Calculated properties

La2BiS in R-3m, (11-20) surface, 10.9 Å film
functional: SOGGA
remark: doubtful: it includes the strain energy of another functional's geometry
surface energy: 0.94 J/m2